{"formula": "Ba4Co2Ag2CN", "sg": "I4/mmm", "xc": "AM05", "E_form [eV per atom]": -0.16}
{"formula": "ordered In0.25Ga0.75As", "sg": "P-4m2", "xc": "PBEsol+D3(BJ)", "E_form [eV per atom]": -0.22}